## tetragonal FeLaAsO (113), terminated by 0.5 As (out of Fe2As2), with La beneath, from the bulk band edges
HSE results
surface electron affinity: 2.37 eV